Simulation summary

compound & space group & theory & result \\
\hline
C$_{5}$H$_{9}$NO & P2$_{1}$/c, monoclinic & r2SCAN+rVV10 & hole effective mass at 16° from the normal to the bc plane 2.1 m_e; m*$_{h}$,b 12 m_e; hole effective mass at 16° from the c axis 17 m_e \\
LaCr$_{2}$Si$_{2}$C & P4/mmm, tetragonal & r2SCAN meta-GGA & logarithmic volume derivative of the magnetic moment 1.61; bulk modulus of elasticity 138 GPa \\
La$_{2}$NiCu$_{5}$ & Cmcm, orthorhombic & r2SCAN meta-GGA & shortest Cu–Cu distance 2.38 Å; nearest-neighbour bond length d(Ni–Cu) 2.51 Å; nearest-neighbour bond length d(La–Cu) 2.94 Å; nearest-neighbour bond length d(La–Ni) 2.94 Å \\
ordered K$_{0.5}$Li$_{0.5}$F & P4/nmm, tetragonal & r2SCAN meta-GGA & electric field gradient (EFG) V$_{zz}$ at potassium nuclei 1.33 ×10²¹ V/m²; asymmetry parameter η of the K EFG tensor 0.00; K quadrupolar coupling constant C$_{Q}$ (absolute value) 1.94 MHz; highest-frequency K NQR line 0.970 MHz; electric field gradient (EFG) V$_{zz}$ at lithium nuclei 0.054 ×10²¹ V/m²; asymmetry parameter η of the Li EFG tensor 0.00 \\
Mg5In2Ga5 & C2/m & r2SCAN meta-GGA & imaginary part of the interband dielectric function at 3 eV 8.2; imaginary part of the interband dielectric function at 5 eV 1.6 \\
Cs$_{3}$MgSn$_{2}$Cl$_{9}$ & P-3m1, trigonal & r2SCAN+rVV10 & volume 30.8 Å^3/atom \\
Ti$_{5}$Nb$_{2}$Mo$_{5}$ & C2/m, monoclinic & r2SCAN meta-GGA & mean Bader basin volume V$_{Bader}$ of Ti 11.2 Å3; mean Bader basin volume V$_{Bader}$ of Nb 17.1 Å3; mean Bader basin volume V$_{Bader}$ of Mo 21.0 Å3 \\
Ba$_{2}$Zn$_{4}$InSi$_{3}$ & P-4m2, tetragonal & r2SCAN meta-GGA & electric field gradient (EFG) V$_{zz}$ at barium nuclei 5.01 ×10²¹ V/m²; asymmetry parameter η of the Ba EFG tensor 0.50; Ba quadrupolar coupling constant C$_{Q}$ (absolute value) 28.6 MHz; highest-frequency Ba NQR line 14.9 MHz; electric field gradient (EFG) V$_{zz}$ at indium nuclei -18.4 ×10²¹ V/m²; asymmetry parameter η of the In EFG tensor 0.00 \\
Sc5IrZn4 & P4/mmm & r2SCAN meta-GGA & nearest-neighbour bond length d(Sc–Ir) 2.80 Å; nearest-neighbour bond length d(Sc–Zn) 2.86 Å \\
NbRhSi & Pnma, orthorhombic & r2SCAN meta-GGA & electron occupation of the 4d subshell per niobium atom 4.3; E$_{F}$-referenced center of mass of the occupied Nb 4d partial DOS -2.60 eV; electron occupation of the 4d subshell per rhodium atom 8.3; E$_{F}$-referenced center of mass of the occupied Rh 4d partial DOS -3.43 eV; electron occupation of the 3p subshell per silicon atom 2.8; E$_{F}$-referenced center of mass of the occupied Si 3p partial DOS -4.02 eV \\
Cd$_{3}$PuO$_{6}$ & P-1, triclinic & r2SCAN+U & magnitude of the Pu spin magnetic moment with spin-orbit coupling 1.86 μB \\
C20H22Ag2F12O4S4 & P-1 & r2SCAN+rVV10 & electron occupation of the 2p subshell per oxygen atom 4.7; O 2p-band center vs. VBM (occupied states) -3.78 eV; electron occupation of the 3p subshell per sulfur atom 4.0; S 3p-band center vs. VBM (occupied states) -3.09 eV; electron occupation of the 2p subshell per fluorine atom 5.1; F 2p-band center vs. VBM (occupied states) -6.53 eV \\